According to r2SCAN, the Al-Si pair (Al_Ga–Si_Ga) in GaN (gallium nitride) (charge +1, Cs symmetry, local vibrational mode: the highest of 9 found about its light atoms, mainly a stretch of N-Si) (remark: further local modes may be missing; may lie within the host's longitudinal optical band) has a Δω_harm (²⁸Si→³⁰Si at defect Si) of -3.7 cm^-1 and an isotopic shift in harmonic frequency on replacing ¹⁴N with ¹⁵N at a site 1.78 Å from the defect's Si of -14.5 cm^-1. At the r2SCAN level, the C-S pair (C_As–S_As) in GaAs (gallium arsenide) (charge 0, Cs symmetry, local vibrational mode: the 3rd highest of 3, mainly a stretch of Ga-C) shows a harmonic vibrational frequency shift on substituting ¹³C for the defect's ¹²C of -19.8 cm^-1. At the r2SCAN level, the Si-O pair (Si_Zr–Oᵢ) in monoclinic zirconia [P2₁/c] (charge -2, at a 3-fold site of O, C1 symmetry, local vibrational mode: the 3rd highest of 3) (remark: its lab check passed, but had no case like this; may lie within the host's longitudinal optical band) shows a Δω_harm (²⁸Si→³⁰Si at defect Si) of -6.9 cm^-1. According to r2SCAN, Si on Y's site next to interstitial O in cubic Y2O3 [Ia-3] (charge +1, C1 symmetry, local vibrational mode: the 3rd highest of 5) (remark: its lab check passed, but had no case like this) has a Δω_harm (²⁸Si→³⁰Si at defect Si) of -10.5 cm^-1, a change in harmonic vibrational frequency upon ¹⁸O labeling of the ¹⁶O atom of the defect of -3.8 cm^-1 and a Δω_harm (¹⁶O → ¹⁸O at an O site 1.65 Å from the defect Si) of -15.4 cm^-1. At the r2SCAN level, the Sc-N pair (Sc_Al–Nᵢ) in AlN (aluminum nitride) (charge -3, Cs symmetry, local vibrational mode: the highest of 3, mostly of atoms other than the defect's N) shows a Δω_harm (¹⁴N → ¹⁵N at the defect N) of -3.4 cm^-1 and a ¹⁴N → ¹⁵N isotope shift of the harmonic frequency for an N atom 2.28 Å from the defect N atom of -27.4 cm^-1. At the r2SCAN level, the N-Li pair (N_O–Liᵢ) in ZnO (zinc oxide) (charge 0, Cs symmetry, local vibrational mode: the 4th highest of 6) (remark: its lab check passed, but had no case like this; may lie within the host's longitudinal optical band) shows a Δω_harm (¹⁴N → ¹⁵N at the defect N) of -1.5 cm^-1 and an isotope shift Δω of the harmonic mode frequency for the ⁶Li defect relative to the ⁷Li defect of 18.5 cm^-1. According to r2SCAN, the Nb-O pair (Nb_W–O_Se) in 2H-tungsten diselenide (2H polytype, at the measured lattice, charge -1, Cs symmetry, local vibrational mode: the highest of 5) has a change in harmonic vibrational frequency upon ¹⁸O labeling of the ¹⁶O atom of the defect of -27.7 cm^-1. At the r2SCAN level, the N-O pair (N_Ge–Oᵢ) in Ge (germanium) (at the measured lattice, charge -1, C1 symmetry, local vibrational mode: the highest of 4, an asymmetric Ge-O-Ge stretch) shows a change in harmonic vibrational frequency upon ¹⁸O labeling of the ¹⁶O atom of the defect of -42.3 cm^-1 and a Δω_harm (¹⁴N → ¹⁵N at the defect N) of -0.6 cm^-1.